First-principles data

We ran non-spin-polarized r2SCAN+rVV10//rev-vdW-DF2 in VASP on the reaction cyclo[CH2CH2CH2CH2CH]* → cyclo[CH2CH2CH2CHCH]* + H* on NiSi(111) (remark: the same calculation in rev-vdW-DF2 missed its lab check; these minima needn't be the lowest) and found that its E$_{TS}$ − E$_{min}$, with min the local minimum just before the transition state is 1.336 eV and its barrier of the reverse reaction from the nearest minimum on the product side of the transition state is 0.191 eV. We ran non-spin-polarized r2SCAN+rVV10//rev-vdW-DF2 on the reaction CCCCC* → CCCC* + C* on Ir(211) (remark: the same calculation in rev-vdW-DF2 missed its lab check; these minima needn't be the lowest) and found that its E$_{TS}$ − E$_{min}$, with min the local minimum just before the transition state is 0.738 eV and its barrier of the reverse reaction from the nearest minimum on the product side of the transition state is 1.087 eV. When the reaction cyclo[CH(SiCl3)CHCHCHCH]* → cyclo[CH(SiCl2)CHCHCHCH]* + Cl* on C54-TiSi2(111) is calculated with non-spin-polarized r2SCAN+rVV10//rev-vdW-DF2 in VASP (remark: the same calculation in rev-vdW-DF2 missed its lab check; these minima needn't be the lowest), the E$_{TS}$ − E$_{min}$, with min the local minimum just before the transition state is 1.009 eV and the barrier of the reverse reaction from the nearest minimum on the product side of the transition state is 1.080 eV. When the reaction AlH2(N(CH3)3)* → AlH(N(CH3)3)* + H* on Al3Ta(110) is calculated with non-spin-polarized r2SCAN+rVV10//rev-vdW-DF2 in VASP (remark: the same calculation in rev-vdW-DF2 missed its lab check; these minima needn't be the lowest), the E$_{TS}$ − E$_{min}$, with min the local minimum just before the transition state is 0.510 eV and the barrier of the reverse reaction from the nearest minimum on the product side of the transition state is 0.020 eV. When the reaction Ta(HN(CH3)2)(NH2)* → Ta(NH2)* + HN(CH3)2* on ε-TaN(10-11) is calculated with non-spin-polarized r2SCAN+rVV10//rev-vdW-DF2 (remark: the same calculation in rev-vdW-DF2 missed its lab check; these minima needn't be the lowest), the E$_{TS}$ − E$_{min}$, with min the local minimum just before the transition state is 1.036 eV and the barrier of the reverse reaction from the nearest minimum on the product side of the transition state is 0.079 eV. We ran non-spin-polarized r2SCAN+rVV10//rev-vdW-DF2 on the reaction CH2CH* + O* → C2H2* + OH* on Ru(10-15) (remark: the same calculation in rev-vdW-DF2 missed its lab check; these minima needn't be the lowest) and found that its E$_{TS}$ − E$_{min}$, with min the local minimum just before the transition state is 0.736 eV and its barrier of the reverse reaction from the nearest minimum on the product side of the transition state is 0.333 eV. When the breakup of surface-bound Al(C$_2$H$_5$)$_3$ into adsorbed Al(C$_2$H$_5$)$_2$ and C$_2$H$_5$ fragments on the (110) face of RhAl is calculated with non-spin-polarized r2SCAN+rVV10//rev-vdW-DF2 in VASP (remark: the same calculation in rev-vdW-DF2 missed its lab check; these minima needn't be the lowest), the E$_{TS}$ − E$_{min}$, with min the local minimum just before the transition state is 0.083 eV and the barrier of the reverse reaction from the nearest minimum on the product side of the transition state is 0.128 eV. We ran non-spin-polarized r2SCAN+rVV10//rev-vdW-DF2 in VASP on the reaction Mo(NH2)F3* + H* → Mo(NH2)F2* + HF* on β-Mo2N(001) (remark: the same calculation in rev-vdW-DF2 missed its lab check; these minima needn't be the lowest) and found that its E$_{TS}$ − E$_{min}$, with min the local minimum just before the transition state is 1.885 eV and its barrier of the reverse reaction from the nearest minimum on the product side of the transition state is 0.309 eV. When cyclo[CH$_2$CH$_2$CH$_2$CH$_2$CH$_2$CH$_2$]_ads → cyclo[CH$_2$CH$_2$CH$_2$CH$_2$CH$_2$CH]_ads + H_ads at the molybdenum (110) surface is calculated with non-spin-polarized r2SCAN+rVV10//rev-vdW-DF2 (remark: the same calculation in rev-vdW-DF2 missed its lab check; these minima needn't be the lowest), the E$_{TS}$ − E$_{min}$, with min the local minimum just before the transition state is 0.695 eV and the barrier of the reverse reaction from the nearest minimum on the product side of the transition state is 1.069 eV. When the reaction CH3CH2CH3* → CH3CH2CH2* + H* on CsCl-type RuSi(110) is calculated with non-spin-polarized r2SCAN+rVV10//rev-vdW-DF2 in VASP (remark: the same calculation in rev-vdW-DF2 missed its lab check; these minima needn't be the lowest), the E$_{TS}$ − E$_{min}$, with min the local minimum just before the transition state is 1.041 eV and the barrier of the reverse reaction from the nearest minimum on the product side of the transition state is 0.064 eV. We ran non-spin-polarized r2SCAN+rVV10//rev-vdW-DF2 on the dissociation of adsorbed CH$_3$N into adsorbed CH$_3$ and N on Rh(111) (remark: the same calculation in rev-vdW-DF2 missed its lab check; these minima needn't be the lowest) and found that its E$_{TS}$ − E$_{min}$, with min the local minimum just before the transition state is 1.511 eV and its barrier of the reverse reaction from the nearest minimum on the product side of the transition state is 1.172 eV. We ran non-spin-polarized r2SCAN+rVV10//rev-vdW-DF2 on the breakup of surface-bound CHNH$_2$ into adsorbed NH$_2$ and CH fragments on the (110) face of Mo$_3$Si (remark: the same calculation in rev-vdW-DF2 missed its lab check; these minima needn't be the lowest) and found that its E$_{TS}$ − E$_{min}$, with min the local minimum just before the transition state is 0.198 eV and its barrier of the reverse reaction from the nearest minimum on the product side of the transition state is 1.652 eV.